GGA-PBEsol gives the band of the Si-O stretch of OH bonded to Si (mixed with the motion of the slab's own bonds; the higher in wavenumber of 2 such; one mode per cell) at the reacting site after the step O-HfCl3* + H2O2 → O-HfCl2(OOH)* + HCl (earlier: HfCl4 binds at O-H and loses Cl as HCl) on SiO₂(101) (α-cristobalite, 4.9 single silanols/nm²) (cell covering 1.6 square nanometres) (remark: not checked against measurements; the product may have lower forms; rough, from few k-points) an IR intensity per cell summed over both in-plane directions of 110 km/mol.